r2SCAN ΔSCF on r2SCAN+rVV10 geometries run on HfO2(-111) (monoclinic, clean surface), surface Hf atom (bonded to 6 O, and to S of the adsorbate; 1.3 Å below the adsorbate-free surface's top heavy atom) beside reacted EtSH (split into C2H5S (on Hf) and H (on O)), adsorbed at an areal density of 0.76/nm² (remark: its lab check passed, but had no case like this; other products may be lower; less sure for a transition metal in a compound) finished: Hf 4f7/2 relative binding energy (substrate line set to zero) = -0.19 eV, initial-state contribution to the substrate-referenced hafnium 4f7/2 binding-energy shift = -0.13 eV, final-state (screening) contribution to the Hf 4f7/2 binding energy shift from the substrate line = -0.06 eV